Calculated properties

monoclinic Cd2InSbS4Br2 in Cm, monoclinic was studied in PET-MAD-S 1.6 (machine-learned potential) (remark: doubtful: the cell and its end members may not have kept one structure), where its formation energy referenced to the C2/m phases of CdSbS2Br and CdInS2Br equals 42.91 meV per atom.